First-principles data

RPBE//rev-vdW-DF2 run on Hf(HCl)(NH)Cl adsorbed on Hf/N-terminated HfN(100) (remark: the same calculation in rev-vdW-DF2 missed its lab check) finished: formation energy (against Hf(s), HCl(g), NH3(g) and H2(g)) = -2.56 eV
r²SCAN run on interstitial Si near the interface of SiO2 on Si3N4, 2.3 Å into the amorphous Si3N4 from interface 1, bonded to 2 N at charge +2, bonded to 1 N + 3 Si at charge -2, Fermi level at the VBM of amorphous Si3N4, against Si (remark: one site in one model; not checked against measurements) finished: formation energy (charge 0) = 2.52 eV
rev-vdW-DF2 run on CCHCHCO adsorbate on Ir(100) (remark: this method missed its lab check) finished: formation energy (against CH4(g), H2O(g) and H2(g)) = 3.80 eV
rev-vdW-DF2 run on CH2C(O)CHC(CH)O* on Al/Ru-terminated RuAl(110) (remark: this method missed its lab check) finished: formation energy (against CH4(g), H2O(g) and H2(g)) = 4.80 eV
optB88-vdW//rev-vdW-DF2 run on CH3C(O)CHC(CH2)O on the Si-terminated IrSi(011) surface (axes b < a < c) with a precoverage of 15.3 Si per nm², periodic surface cell of 1.57 square nanometres (remark: the same calculation in rev-vdW-DF2 missed its lab check on clean surfaces; the surface itself rearranges; an adsorbed state may be short-lived; the layer is metastable) finished: formation energy (against CH4(g), H2O(g) and H2(g)) = 3.26 eV, change in adsorption energy from the clean surface (positive if weaker) = -0.29 eV
HISS run on O vacancy near an interface of the Hf0.5Zr0.5O2/SiO2/Si(001) stack, 1.0 Å into the amorphous SiO2 from interface 4, the lower (001) face of Si against SiO2, at a site bonded to 2 Si, Fermi level at the VBM of Si, against O2 molecules (remark: one site in one model; not converged with the cell's size; not checked against measurements) finished: formation energy (charge +2) = 5.35 eV
RPBE//rev-vdW-DF2 run on SiH3SiHSiH3 adsorbed on Si-terminated tetragonal MoSi2(112) precovered with 3.6 (Cp) per nm², periodic surface cell of 1.65 square nanometres (remark: the same calculation in rev-vdW-DF2 missed its lab check on clean surfaces; the layer rearranges into a higher form than its reference, and a lower one may exist; the search may have missed a lower arrangement of the layer) finished: formation energy (against SiH4(g) and H2(g)) = 1.82 eV
HSE run on F on O's site in amorphous In-Zn oxide (In:Zn = 1:5), at an O site originally bonded to Zn at 1.93 Å, Zn at 1.99 Å, Zn at 2.04 Å, Zn at 2.07 Å, Fermi level at the conduction band minimum, against ½F2 and ½O2 (remark: a learned potential made the glass; not checked against measurements; one site in one model) finished: formation energy (charge +1) = -1.93 eV